Calculated properties

At the HSE06 ΔSCF on r2SCAN+rVV10 geometries level, a C atom (bonded to 3 H and C) of intact adsorbed EtOH on hydroxylated (1-102) surface of α-Al2O3 with OH coverages of 4.1 nm⁻² (terminal) and 4.1 nm⁻² (bridging) (adsorption density 0.82 nm⁻²) shows a C 1s BE (vs. E_vac of the adsorbate-free surface, one-point calibration to experiment) of 290.35 eV.

At the r2SCAN+rVV10 on r2SCAN geometries level, cleavage along a (111) plane doped with Cd at Ir sites in iridium (space group Fm-3m, no. 225) (cadmium sheet concentration 3.91/nm², equivalent to 1 in every 4 primitive planar cells, neutral supercell, split at an interlayer distance of 2.22 Å) (remark: not checked against measurements) shows a rigid ΔW_sep per Cd atom (doped minus pure crystal) of -0.82 eV, an ideal cleavage strength (rigid separation, estimated at the opening where the r2SCAN stress peaks) of 39.8 GPa and a relative change in peak traction compared with the pure crystal, estimated at the r2SCAN peak opening of -11.6 %.

According to r2SCAN on r2SCAN+rVV10 geometries, a C atom (in a molecule with no bond to the surface; bonded to H and 2 C; one of 4 alike) of intact adsorbed benzotriazole on H/Ru(0001) (1 ML, fcc hollow) (adsorption density 0.99 nm⁻²) has a Bader atomic charge q(C) in the electronic ground state of 0.00 e and a highest minus lowest initial-state C 1s core-level shift (CLS) among like atoms of 0.28 eV.

At the TASK on r2SCAN geometries level, Na-doped ZnTe (F-43m, 5.6×10²⁰ cm⁻³, 3.12% of Zn sites substituted) (neutral dopant repeated periodically, cell clamped at the dopant-free r2SCAN+rVV10 lattice, SO coupling ignored) (remark: not checked against measurements) shows an impurity scattering potential for holes (rms matrix element times cell volume) at q = 0.52 Å⁻¹ and 0.21 eV from the valence band edge of 64 eV Å³.

According to DFT-r2SCAN, vanadium disilicide (space group P6222, no. 180) (C40 structure, uniaxial tension along [0001], all other stress components relaxed) (remark: run without spin, though a magnetic state lies lower at the highest stress) has a [2-1-10] lateral strain at a longitudinal tensile strain of 1% of -0.2 %, a [2-1-10] lateral strain at a longitudinal tensile strain of 2.5% of -0.4 %, a [2-1-10] lateral strain at a longitudinal tensile strain of 5% of -0.8 %, a [2-1-10] lateral strain at a longitudinal tensile strain of 7.5% of -1.1 %, a [2-1-10] lateral strain at a longitudinal tensile strain of 10% of -1.4 % and a [2-1-10] lateral strain at a longitudinal tensile strain of 12.5% of -1.7 %.

At the r2SCAN+rVV10 level, α-In2Se3-type monolayer Al2S2Se (S-Al-Se-Al-S, bottom to top) (uniform P reversal with clamped lattice, initial state with the 4-coordinated metal below and the 6-coordinated metal above, s the all-atom path length) (remark: not checked against measurements) shows an energy along the path relative to s = 0, at s = 0.28 Å of 8.4 meV per 5-atom cell, an energy along the path relative to s = 0, at s = 0.56 Å of 27.6 meV per 5-atom cell, an energy along the path relative to s = 0, at s = 0.86 Å of 52.3 meV per 5-atom cell, an energy along the path relative to s = 0, at s = 1.15 Å of 73.1 meV per 5-atom cell, an energy along the path relative to s = 0, at s = 1.42 Å of 80.3 meV per 5-atom cell and an energy along the path relative to s = 0, at s = 1.76 Å of 70.2 meV per 5-atom cell.

According to ωB97M-V//ωB97X-D3(BJ), the product complex of the gas-phase silylation Ru(Me-amd)2(CO)2 + SiH2Cl2 → Ru(Me-amd)(SiHCl2)(CO)2 + HMe-amd (singlet; HMe-amd: N,N'-dimethylacetamidine, Me-amd: N,N'-dimethylacetamidinate) (remark: not checked against measurements) has a 298 K enthalpy referenced to the isolated reactants of -144.1 kJ mol⁻¹.

According to LC-ωPBE-D3(BJ)/SMD//B3LYP-D4, the Si-Si bond scission of the silicon model cluster SiH3-SiH3 by F⁻ in water (1 extra explicit H2O, 1 M etchant, associative mechanism) (remark: this method missed its lab check; rough, as its top isn't a saddle; with so few waters the barrier may be far off) has a ΔG‡ at 25 °C (maximum rise in G from the reactants or any prior minimum) of 72.3 kJ mol⁻¹ and a common logarithm of the transition-state theory (TST) rate per bond per second in 1 molar etchant at 25 °C of 0.1.

According to DFT-r2SCAN, an H atom (neighbours Ga at 1.66 Å (which has 4 O), Zn at 1.91 Å (5 O); nearest O at 2.47 and 2.56 Å) at interstitial H (charge -1; as H on metal; nearest metals Ga at 1.7 Å, Zn at 1.9 Å, Ga at 2.5 Å, Ga at 2.6 Å and Ga at 3.2 Å) in amorphous In-Ga-Zn oxide (In:Ga:Zn = 1:4:1) (remark: such values missed their lab check, which had only other elements; a learned potential made the glass; usually not the lowest form at this charge) has a ²H NMR quadrupolar coupling parameter C_Q of 0.056 MHz and a η_Q of 0.07.

According to LDA on PBEsol geometries, vacancies created by randomly removing Ti atoms in pentatitanium trisilicide (space group P63/mcm, no. 193) (6.2 per 100 lattice sites, i.e. 10% of the Ti sublattice, ferromagnetic initialization) (remark: relaxed without spin) has a DOS at E_F of 0.64 states/(eV atom).

At the HSE06 on r2SCAN geometries level, a Ga atom (bonded to 4 O; 2.95 Å from the defect) at an O vacancy (charge +2; the missing O was bonded to 3 In; nearest metals In at 2.4 Å, In at 2.6 Å, In at 2.8 Å, In at 2.8 Å and Ga at 2.9 Å) in amorphous InGaO_x (In/Ga = 3/1) (remark: such values missed their lab check; a learned potential made the glass) shows a ⁷¹Ga quadrupolar coupling constant C_Q of 8.3 MHz.

According to binary-encounter-Bethe (BEB) theory on G0W0 levels//ωB97X-D3(BJ), gaseous MnCp(CO)(OH2) (name: aqua(carbonyl)(cyclopentadienyl)manganese) (remark: not checked against measurements; a ground state's spin is unsure) has a peak electron-impact total ionization cross section (TICS) of 22.4 Å² and an electron energy at the ionization cross section maximum of 80 eV.

According to DFT-r2SCAN, an interfacial Si dangling bond (O₂Si back-bonds) at the Si(111)/SiO2 interface (1.4 Å into the amorphous SiO2 from interface 1, total charge 0, reaction: Si-H + H2O → Si-OH + H2) (remark: one path at one site in one model; not checked against measurements) has an energy of the initial state with respect to a lone neutral passivated site and a free H2O molecule of -0.14 eV, a transition-state energy relative to the isolated neutral passivated site and gas-phase H2O of 1.44 eV and an E_final − [E(isolated neutral passivated site) + E(H2O, gas)] of -0.71 eV.

According to DFT-r2SCAN, the recoil ejection of Hf from the surface of amorphous HfO2 with 6.7 OH per nm², then with OH replaced by Br at 3.3 per nm² (outward normal kick, Hf site with 5 Hf-O and 2 Hf-Br bonds to the surface, 3.55 Å down from the uppermost atom, 1.19 nm² surface cell at 0 K) (remark: not checked against measurements; a learned potential made the glass) has an unrelaxed binding energy of Hf (cost of removal as a neutral atom, all atoms fixed) of 23.61 eV.

According to LAK on r2SCAN geometries, an O atom (bonded to 1 Ga and 2 Zn; 2.85 Å from the defect) at interstitial H (charge +1; as a hydroxyl; nearest metals Zn at 2.4 Å, Ga at 2.4 Å, Ga at 2.5 Å, Zn at 2.6 Å and Ga at 2.7 Å) in amorphous GaZnO_x (Ga/Zn = 2/1) (remark: such values missed their lab check; a learned potential made the glass; the sign means little, as η is near 1) has a ¹⁷O quadrupolar coupling constant C_Q of 3.84 MHz.

At the HSE06 on r2SCAN geometries level, an O vacancy (charge +1) in In-Ga-Zn oxide (amorphous, 5:1:6 metal atomic ratio) (remark: not checked against measurements; a learned potential made the glass; such forms are almost never the stable ones; most sites may ionize in a larger cell; some sites aren't minima in HSE06; some sites have a separate and much higher structure than the next lower charge's) shows a σ of the entire EPR pattern (In, Ga and H hfs), avg. of 20 sites of 199.8 mT, a standard deviation σ of the entire electron paramagnetic resonance spectrum due to indium, gallium and hydrogen hyperfine splittings, smallest of 20 sites of 16.1 mT, a maximum standard deviation of the full EPR spectrum due to In, Ga and H hyperfine coupling among 20 sites of 489.1 mT and a 1σ spread of ΔB_rms for the full ESR pattern from In, Ga and H hyperfine splittings (20 sites) of 143.6 mT.